Computed values

Formula	Space group	Case	Theory	Remark	Energy relative to the P4/mmm structure [meV/atom]
CuIn	P4/mmm	Cmmm starting structure	PET-OMAD-S (machine-learned potential)	-	0.00
LiInO₂	R-3m	-	r2SCAN meta-GGA	-	-277.9
Ce3ZrO8	P4/mmm	started as P-4m2	SevenNet-0+D3(BJ) (machine-learned potential)	-	0.00
ScPb₂TaO₆	P4/mmm	optimization started from an orthorhombic Pmmm cell	DFT (PBE)	doubtful: it includes the strain energy of another functional's geometry	-0.02
NiCu	Pm-3m	-	r2SCAN meta-GGA	doubtful: it includes the strain energy of another functional's geometry	33.39
BaSrTi2O6	Cm	-	DFT (PBE)	-	-6.26
Pb₂ZrNbO₆	R3m	-	AM05	doubtful: it includes the strain energy of another functional's geometry	-13.26
Sr2HfTiO6	P4mm	-	SevenNet-0 (machine-learned potential)	-	-0.15
PbSn	Pm-3m	-	PW91	doubtful: it includes the strain energy of another functional's geometry	-76.06
InAs	Cmcm	-	GFN1-xTB (tight binding)	doubtful: it relaxed to a cell whose proportions differ from the given one's by over 8%	-644.2
AgIn	P4/mmm	Cmmm starting structure	PBEsol+SOC	doubtful: it includes the strain energy of another functional's geometry	-0.18
Sr₂SnTiO₆	Fm-3m	-	WC	doubtful: it includes the strain energy of another functional's geometry	-11.66
ordered SrZr₀.₅Ti₀.₅O₃	I4/m	-	DFT (PBE)	-	-28.57
ordered BaZr₀.₅Ti₀.₅O₃	P4mm	-	WC	doubtful: it includes the strain energy of another functional's geometry	-8.18
Sr₂ZrNbO₆	P4/mmm	P4mm starting geometry	MACE-MPA-0 (machine-learned potential)	-	-1.21
ordered Cd₀.₅Zn₀.₅O	P3m1	-	AM05	-	-106.7
NiFe	R-3m	-	PW91	doubtful: it includes the strain energy of another functional's geometry	73.83
MoCo	Pm-3m	-	DFT-LDA	doubtful: it includes the strain energy of another functional's geometry	171.6
ordered Mg₀.₇₅Zn₀.₂₅O	R-3m	-	DFT (PBEsol)	-	2.52
RuIr	Pm-3m	-	DFT (PBE)	doubtful	632.9
BiSb	R3m	-	PBEsol+D3(BJ)	doubtful: it includes the strain energy of another functional's geometry	-15.74
ordered SnZr₀.₅Ti₀.₅O₃	P4mm	-	rSCAN	doubtful: it includes the strain energy of another functional's geometry	-140.4
ordered CaZr₀.₅Ti₀.₅O₃	Fm-3m	-	SevenNet-l3i5 (machine-learned potential)	-	-17.51
Sr₂PbNbO₆	P4mm	-	DFT (PBEsol)	doubtful: it includes the strain energy of another functional's geometry	-27.15